Simulation summary

SCAN+rVV10 run on GaBP2 (P-4m2, no. 115), substitutional bismuth impurity at the phosphorus site, 1 out of 16 (remark: doubtful: it includes the strain energy of another functional's geometry) finished: substitution energy = 2.53 eV
hybrid DFT (HSE06) run on Zr2V3Cr (R-3m, no. 166), substitutional tantalum impurity at the zirconium site, 1 out of 8 finished: substitution energy = -0.50 eV
DFT (r2SCAN) run on Ba2LaRuO6 (P-1, no. 2), substitutional manganese impurity at the ruthenium site, 1 out of 4 (remark: not the ground state) finished: substitution energy = -1.17 eV
WC run on CoNiSi4 (Pmmn, no. 59), substitutional aluminum impurity at the cobalt site, 1 out of 4 (remark: doubtful: it includes the strain energy of another functional's geometry) finished: substitution energy = 3.77 eV
r²SCAN+rVV10 run on IrNi7GeSi7 (Pm, no. 6), substitutional zinc impurity at the nickel site (site 7 of 7), 1 out of 14 finished: substitution energy = 1.84 eV
DFT (LDA) run on Mg3ZnO4 (Cm), Li substituting for Mg (site 1 of 3), 1 in 12 (remark: doubtful: it includes the strain energy of another functional's geometry) finished: substitution energy = 3.73 eV
r²SCAN+SOC run on barium disilicide (P6/mmm, no. 191), substitutional gold impurity at the silicon site, 1 out of 24 (remark: doubtful: the cells may differ in a second way, such as a distortion that only some of them made, so their differences needn't come from the stated change) finished: substitution energy = -1.76 eV
DFT (r2SCAN) run on Ti2Ru3RhAl2 (Pmm2, no. 25), substitutional nickel impurity at the ruthenium site (next to 2 Al, 2 Rh, 4 Ru and 6 Ti), 1 out of 12 finished: substitution energy = 0.56 eV